When LaPtN in P42/mmc is calculated with MACE-MPA-0 (machine-learned potential), the energy of formation is -0.92 eV per atom.